Calculated properties

TiNbO4 (010) surface (Cmmm), film thickness 13.6 Å by DFT (PBE) => work function 4.42 eV
PdAu, (11-20) film, about 8 Å thick, with Ag for the outermost Au by DFT (PBEsol) => work function 4.72 eV
MnFePdSi (110) surface (F-43m), film thickness 4.1 Å by RPBE => work function 4.06 eV
PdNiGe2 (Pmc21), (010) surface, 18.0 Å film by BLYP => work function 4.04 eV